First-principles data

HSE predicts that Mg2CdBr6·12H2O (R-3) has a calculated E_gap of 4.89 eV.